Simulation summary

Calculations on a F atom occupying an O lattice site next to an Y atom occupying a Zr lattice site in HfO4Zr (#7) (polar orthorhombic phase, Hf and Zr in alternate (001) planes, charge +1, spin 1/2, on the O site with 1 Hf and 2 Zr at a mean 2.11 Å, about C1 symmetry, nucleus: Y with 1 F at 2.20 Å and 6 O at 2.20 to 2.37 Å, part of the defect, 2.37 Å from the atom with the most spin) with hybrid DFT (HSE06) (remark: a lower, rearranged state exists; the isotropic part lacks core polarization) yield a ⁸⁹Y principal hyperfine coupling constant (smallest in magnitude) of 0.54 MHz, an intermediate-magnitude principal value of the ⁸⁹Y hyperfine tensor of 2.12 MHz and a largest-magnitude principal value of the ⁸⁹Y hyperfine tensor of 2.23 MHz.

Calculations on F on O's site next to F on O's site in cubic Y2O3 (Ia-3) (charge -1, spin 1/2, about C1 symmetry, nucleus: Y with 6 O at 2.24 to 2.37 Å, 3.74 Å from the atom with the most spin) with hybrid DFT (HSE06) (remark: hardly checked against measurements for such a metal; the orbital term is left out, and may be large; the isotropic part lacks core polarization) yield a ⁸⁹Y principal hyperfine coupling constant (smallest in magnitude) of -14.1 MHz, an intermediate-magnitude principal value of the ⁸⁹Y hyperfine tensor of -15.0 MHz and a largest-magnitude principal value of the ⁸⁹Y hyperfine tensor of -22.4 MHz.